AgCuO4 (Amm2), at 2.5 GPa
functional: DFT (PBEsol)
largest Ag–ligand distance in the first coordination shell: 2.213 angstrom
(V − V0)/V0: -3.335 %